| crystal | symmetry | method | volume [Å^3/atom] |
|---|---|---|---|
| RbHg2InTe4 | I222, No. 23 | DFT (LDA) | 35.0 |
| Ruddlesden-Popper strontium orthostannate | I4/mmm, No. 139 | DFT (PBEsol) | 14.8 |